DFT results

low-density a-InGaZnO4 model with ρ = 5.53 g·cm⁻³, In atom (bonded to 4 O; 2.66 Å from the defect) at interstitial H (charge +1; as a hydroxyl; nearest metals Ga at 2.4 Å, In at 2.7 Å, Ga at 2.8 Å, Zn at 2.9 Å and In at 3.5 Å) by HSE06 on r²SCAN geometries (remark: such values missed their lab check, which had only other elements; a learned potential made the glass) => ¹¹⁵In quadrupole coupling C_Q (eQV_zz/h) 259 MHz